Computed values

| formula | space group | system | theory | density of states within about 0.4 eV of the Fermi level [states/eV per atom] |
|---|---|---|---|---|
| Ti4SiC2S | P-6m2 | B replacing C, 1/8 substitution | HSE06 | 0.264 |